GGA-PBEsol gives scheelite LuNbO4 (I41/a) (remark: doubtful) a mean electron mass of 2.11 m_e.